Calculated properties

- (N2H6)(HPO3F)2 (C2/c): r2SCAN+rVV10 electron mass 2° off the c-axis 0.58 m₀, electron effective mass along b 0.59 m₀, electron effective mass at 2° from the normal to the bc plane 1.2 m₀
- Sc2MoRu3 (Cmmm): r2SCAN Sc 3d projected DOS at the Fermi level (states/eV per Sc atom) 0.14, Mo 4d projected DOS at the Fermi level (states/eV per Mo atom) 0.78, Ru 4d projected DOS at the Fermi level (states/eV per Ru atom) 0.27
- monoclinic Mg2Zn3Ga (Cm): r2SCAN Fermi-level density of states 0.26 per eV per atom
- monoclinic K2Np2TiS6 (C2/m): r2SCAN+rVV10 Fermi-level density of states g(EF) in the presence of SOC 0.36 per eV per atom
- cubic Sc2Cu6Al5 (Pm-3): r2SCAN B0 124 GPa
- orthorhombic Pt5Ga (Cmmm): r2SCAN EFG tensor eigenvalue Vzz for Ga 1.48 ×10²¹ V/m², η of the EFG at Ga 0.85, abs(CQ) for Ga 6.12 MHz, highest nuclear quadrupole resonance frequency of gallium 3.41 MHz
- Mg2Ir (I4/mcm), 193Ir Mössbauer spectrum: r2SCAN isomeric shift of iridium referred to Ir metal 0.56 mm/s
- RbKGeBr4 (I4mm): r2SCAN+rVV10 atomic volume 35 Å^3/atom